Computed values

## Si$_{3}$H$_{8}$* dissociation to SiH$_{3}$SiHSiH$_{3}$* + H* on the (10-12) face of Si-terminated NbSi$_{2}$ carrying 7.8 CH$_{3}$ per nm², periodic surface cell of 1.53 square nanometres
RPBE//rev-vdW-DF2 results
remark: the barrier may be too high, as the path starts above the reactants' lowest state; the surface itself rearranges; the layer rearranges into a higher form than its reference, and a lower one may exist; may include a further rebuilding of the surface; it binds differently on the clean surface
difference in gas-referenced transition-state energy between the covered and clean surfaces (covered − clean): 2.48 eV

## diamond cubic Si in Fd-3m, Rh on Si's site, neutral, 1 unpaired electron
HSE06 (partly with r2SCAN force constants) + T-matrix and Boltzmann transport results
remark: the same calculation in r2SCAN missed its lab check; leaves out scattering by the defect's spin or reorientation; rough, as its electronic state depends on the k-points
number density of defects degrading the 300 K lattice thermal conductivity by 10%: 6.3e+17 per cm³
number density of defects degrading the 300 K lattice thermal conductivity by 50%: 1.9e+19 per cm³

## Al/Ru-terminated RuAl(110) with adsorbed AlH(CH$_{3}$)$_{2}$
rev-vdW-DF2 results
remark: some starts fell apart, so it may be short-lived
d(Al_ads–Ru_surf), shortest: 2.47 Å
shortest adsorbate-surface Al-Al bond length: 2.75 Å
d(C_ads–Ru_surf), shortest: 2.33 Å
d(H_ads–Ru_surf), shortest: 1.68 Å
maximum Al-C bond length within the adsorbate: 2.18 Å
intra-adsorbate Al–H bond length: 1.96 Å

## amorphous Ga-Zn oxide (Ga:Zn = 1:1), O atom (bonded to 3 Ga; 3.17 Å from the defect) at an O vacancy (charge 0; the missing O was bonded to 2 Ga and 1 Zn; nearest metals Zn at 1.4 Å, Ga at 1.7 Å, Ga at 3.0 Å, Ga at 3.1 Å and Ga at 3.4 Å)
LAK on r2SCAN geometries results
remark: such values missed their lab check; a learned potential made the glass
nuclear quadrupole coupling constant C_Q of ¹⁷O: 5.43 MHz

## reaction Ni(acac)2* → Ni(acac)* + acac* on Ni/Si-terminated NiSi(111) precovered with 7.8 Ni per nm², 1.54 nm² cell, acac: acetylacetonate
harmonic transition-state theory on optB88-vdW//rev-vdW-DF2 results
remark: the same calculation in rev-vdW-DF2 missed its lab check on clean surfaces' barriers; the surface itself rearranges; DFT didn't follow the whole path; may be too fast, as any rise to the separated fragments isn't counted
log10(k$_{f}$/s⁻¹) at 200 °C: 5.7
log10(k$_{f}$/s⁻¹) at 300 °C: 7.1
log10(k$_{f}$/s⁻¹) at 400 °C: 8.1
common logarithm of the reaction probability per molecule striking the surface from the gas at 300 °C: 0.0

## α-cristobalite SiO$_{2}$ cut along the (101) plane and hydroxylated to 4.9 Q³ Si–OH groups per nm², etch step (*NH)SiF3 + HCl(g) → *NH2 + SiClF3(g) (HCl breaking the last Si-N back bond), lateral cell size: 1.63 nm²
HSE06-D3(BJ)//r2SCAN+rVV10 with a ωB97M-V cluster correction results
remark: r2SCAN+rVV10 missed its lab check on barriers; a higher saddle may lie on the way; the reference surface relaxed to a lower form; the saddle covers only a later part of the step
activation barrier relative to the adsorbed reactants: 0.24 eV
transition-state energy relative to the separated reactants: -0.16 eV
overall E$_{a}$ (max. rise from any state to a later one, incl. desorption): 0.46 eV

## HfO2 in Pca21, Ta on Hf's site next to Y on Hf's site, charge +1, spin 1/2, about C1 symmetry, nucleus: Y with 8 O at 2.18 to 3.04 Å, part of the defect, 2.37 Å from the atom with the most spin
DD-PBE0 on HSE06 geometries results
remark: the electron may be partly the host's own
atomic spin population (Voronoi partitioning): -0.002 electrons

## aluminium nitride, Na incorporated on the Al sublattice, charge -1, spin 1/2, about Cs symmetry, nucleus: Al with 4 N at 1.81 to 1.91 Å, 5.12 Å from the atom with the most spin, mean of 2 alike
DD-PBE0 on HSE06 geometries results
remark: the isotropic part lacks core polarization
²⁷Al Fermi contact coupling A$_{iso}$: -1.50 MHz
b(²⁷Al) = (A$_{∥}$ − A$_{iso}$)/2: 0.31 MHz

## 2H-WSe$_{2}$ (space group P63/mmc) with Cl replacing 1.56% of the Se atoms (5.0×10²⁰ cm⁻³), bulk layered material, ordered neutral dopants, lattice constants fixed at pristine r2SCAN+rVV10 values, SOC neglected
LAK on r2SCAN+rVV10 geometries results
remark: not checked against measurements
Fermi-surface spectral weight of the unfolded band: 71 %
Cl band character at E$_{F}$: 2.5 %
Fermi-surface band character from the original atom on the dopant site, before substitution: 0.4 %

## bare (10-10) face of GaN, N atom (bonded to 2 C and Sn; one of 2 alike) of intact adsorbed Sn(NMe2)4, adsorption density 1.01 nm⁻²
r2SCAN ΔSCF on r2SCAN+rVV10 geometries results
remark: its lab check passed, but had no case like this
E$_{B}$(N 1s) (adsorbate-free surface E$_{vac}$ = 0, calibrated to one experimental line): 403.02 eV
N 1s BE shift from the substrate signal: 1.23 eV
initial-state contribution to the substrate-referenced nitrogen 1s binding-energy shift: 0.18 eV
final-state term of ΔE$_{B}$(N 1s) relative to the substrate peak: 1.05 eV

## 2H-molybdenum(IV) telluride, Gd incorporated on the Mo sublattice
G0W0 from r2SCAN + r2SCAN+rVV10 relaxation energies results
remark: a charge may not be stable; not converged with the cell's size; not checked against measurements; 4f levels left out
E(-2/-3) - E$_{VBM}$: 0.98 eV

## amorphous In-Ga-Zn-O (In:Ga:Zn = 3:1:1), O atom (of a hydroxyl; neighbours Zn at 1.97 Å (which has 4 O), In at 2.17 Å (6 O), In at 2.60 Å (6 O); H at 0.975 Å; 0.98 Å from the defect) at interstitial H (charge -1; as a hydroxyl; nearest metals Zn at 2.4 Å, In at 2.6 Å, Ga at 2.6 Å, In at 2.7 Å and In at 2.9 Å)
r2SCAN ΔSCF results
remark: a learned potential made the glass; metals trap two of the electrons, and in HSE06 such forms are almost never as stable as charge +1; includes a lasting rearrangement of the glass; without the cell's charged background, about 0.2 eV higher per unit of positive charge
O 1s core-level shift (CLS) from the mean O binding energy in the pristine film: 1.23 eV

## the gas-phase protolysis Ni(acac)2 + CH3CH(CH3)OH → Ni(CH3CH(CH3)O)(acac) + Hacac, Hacac: acetylacetone (enol), acac: acetylacetonate
collision-limit rate theory on ωB97M-V//ωB97X-D3(BJ) results
remark: this method missed its lab check on rates; no saddle was found, and the real rate may be far lower; a ground state's spin is unsure
upper-bound log₁₀[k$_{∞}$(100 °C)/(cm³ molec⁻¹ s⁻¹)]: -23.5
upper-bound log₁₀[k$_{∞}$(200 °C)/(cm³ molec⁻¹ s⁻¹)]: -20.4
upper-bound log₁₀[k$_{∞}$(300 °C)/(cm³ molec⁻¹ s⁻¹)]: -18.4
upper-bound log₁₀[k$_{∞}$(400 °C)/(cm³ molec⁻¹ s⁻¹)]: -17.0

## reaction W((CH3)3CN)2(N(CH3)2)2(g) → W(s) + 2 CH3C(CH2)CH3(g) + 2 C2H2(g) + 5 H2(g) + 2 N2(g)
ωB97M(2) with measured sublimation enthalpies results
remark: the same calculation in ωB97M-V missed its lab check
enthalpy of reaction at 298 K: 7.07 eV

## La-doped antipolar orthorhombic Pbca ZrO$_{2}$ with 6.25% La on the cation sites and 1.56% charge-compensating O vacancies on the O sites, coherent with the (001) plane of the polar phase at -1% biaxial strain, in its own most stable orientation, one SQS supercell (Zr$_{30}$La$_{2}$O$_{63}$)
LDA results
remark: not checked against measurements
relative energy (polar Pca2_1 film = 0): -10.3 meV per formula unit

## protolytic elimination of HF from RuF₅ + H₂O₂ to form Ru(OOH)F₄ in the gas phase
transition-state theory with Eckart tunneling on PBE0-D3(BJ)//ωB97X-D3(BJ) (ωB97X-V for some structures) results
remark: the same calculation in ωB97M-V missed its lab check on rates; overstated, as the saddle lies below the reactants
log10 k$_{HPL}$ at 100 °C (k in cm³/molecule/s): -12.0
log10 k$_{HPL}$ at 200 °C (k in cm³/molecule/s): -12.3
log10 k$_{HPL}$ at 300 °C (k in cm³/molecule/s): -12.4
log10 k$_{HPL}$ at 400 °C (k in cm³/molecule/s): -12.5

## the aqueous cleavage of the Si-N bond of SiF3-N(CH3)2 (a cluster model of SiCN) by HF, 3 further explicit waters, etchant at 1 mol/L, associative path
DLPNO-CCSD(T)/CBS//B3LYP-D4 plus ωB97M-V/SMD solvation results
remark: this method missed its lab check; the change with temperature is unreliable; rough, as its top isn't a saddle; ωB97M-V's Si-N barriers are far below those from measured etch rates
common logarithm of the transition-state theory (TST) rate per bond per second in 1 molar etchant at 80 °C: 3.3

## adsorbed Al(CH$_{3}$)$_{3}$ on the Al-terminated γ-phase TiAl(110) slab with a preadsorbed I coverage of 6.6 nm⁻², periodic surface cell of 1.37 square nanometres
optB88-vdW//rev-vdW-DF2 results
remark: the same calculation in rev-vdW-DF2 missed its lab check on clean surfaces; the surface itself rearranges; may include a further rebuilding of the surface
E$_{ads}$ (negative if bound): -0.66 eV

## zinc monoxide, complex of N incorporated on the O sublattice and Ag incorporated on the Zn sublattice, charge -1, spin 1/2, about C3v symmetry, nucleus: O with 4 Zn at 1.95 to 2.02 Å, 3.08 Å from the atom with the most spin, mean of 3 alike
DD-PBE0 on HSE06 geometries results
¹⁷O hyperfine coupling (A$_{xx}$ + A$_{yy}$ + A$_{zz}$)/3: -10.5 MHz
electron–nuclear dipolar coupling constant T for ¹⁷O (A∥ = A$_{iso}$ + 2T): -3.01 MHz
electric quadrupole interaction constant eQV_zz/h of O-17: 0.54 MHz
atomic spin population (Voronoi partitioning): 0.016 electrons

## gaseous As(OH)3, name: trihydroxyarsine
binary-encounter-Bethe (BEB) theory on G0W0 levels//ωB97X-D3(BJ) results
remark: not checked against measurements
σ$_{ion}$ (total, electron impact, 100 eV): 9.30 Å²
σ$_{ion}$ (total, electron impact, 200 eV): 7.78 Å²
σ$_{ion}$ (total, electron impact, 500 eV): 4.77 Å²
σ$_{ion}$ (total, electron impact, 1000 eV): 2.94 Å²

## SiBr* ⟶ Br* + Si* dissociation on the Si-terminated (110) facet of Mo$_{5}$Si$_{3}$
harmonic transition-state theory on r2SCAN+rVV10//rev-vdW-DF2 results
remark: the same calculation in rev-vdW-DF2 missed its lab check on barriers
log10(k$_{f}$/s⁻¹) at 200 °C: 2.9
log10(k$_{f}$/s⁻¹) at 300 °C: 4.6
log10(k$_{f}$/s⁻¹) at 400 °C: 5.8
log10 of the reverse rate constant in s⁻¹ at 300 °C, per site at unit coverages: 2.4

## amorphous In-Ga-Zn-O (In:Ga:Zn = 1:4:1), O atom (neighbours Ga at 1.86 Å (which has 4 O), Ga at 1.94 Å (5 O), Zn at 2.05 Å (4 O), Zn at 2.17 Å (4 O); 2.48 Å from the defect) at an O vacancy holding one H (charge -1; as H on metal; the missing O was bonded to 3 Ga and 1 Zn; nearest metals Ga at 1.5 Å, Ga at 1.8 Å, Zn at 2.2 Å, Ga at 2.4 Å and Zn at 3.4 Å)
r²SCAN results
remark: such values missed their lab check; a learned potential made the glass; it may ionize in a larger cell; metals trap two of the electrons, and in HSE06 such forms are almost never as stable as charge +1
nuclear quadrupole coupling constant C_Q of ¹⁷O: -3.13 MHz
EFG tensor asymmetry: 0.45

## reaction Ir(CH2CHCH2)(CH2CCH2)* → Ir(CH2CHCH2)* + CH2CCH2* on Si-terminated IrSi(011) (axes b < a < c) precovered with 15.3 Si per nm², periodic surface cell of 1.57 square nanometres
RPBE//rev-vdW-DF2 results
remark: the saddle has no imaginary mode on a rigid slab; the surface itself rearranges; the layer is metastable; the saddle is mainly another motion than the bond's breaking; it binds differently on the clean surface
difference in gas-referenced transition-state energy between the covered and clean surfaces (covered − clean): -0.64 eV

## OH-terminated β-Ga$_{2}$O$_{3}$(010) with 5.8 terminal OH/nm² plus 5.8 bridging OH/nm², reaction O-Sn(iPr)(NMe2)2* + H2O → O-Sn(iPr)(NMe2)(OH)* + HNMe2 (co-reactant's ligand exchange; following O-H* + Sn(iPr)(NMe2)3 → O-Sn(iPr)(NMe2)2* + HNMe2; the grafted Sn is bonded to one O and two OH of the surface), 1.37 nm² simulation cell
transition-state theory on r2SCAN+rVV10 results
remark: this method missed its lab check on barriers; a barrierless path may exist; a higher saddle may lie on the way; the barrier may be largely the molecule's release from another site; the products lie above the transition state; the reference surface relaxed to a lower form
common logarithm of the barrier-crossing frequency per free site, in s⁻¹, from the gas at 1 Torr and 200 °C: 2.8
common logarithm of the barrier-crossing frequency per free site, in s⁻¹, from the gas at 1 Torr and 300 °C: 2.5
common logarithm of the barrier-crossing frequency per free site, in s⁻¹, from the gas at 1 Torr and 400 °C: 2.3
common logarithm of the rate constant in s⁻¹ for the adsorbed reactant to cross the barrier at 100 °C: 0.9
common logarithm of the rate constant in s⁻¹ for the adsorbed reactant to cross the barrier at 200 °C: 3.3
common logarithm of the rate constant in s⁻¹ for the adsorbed reactant to cross the barrier at 300 °C: 4.9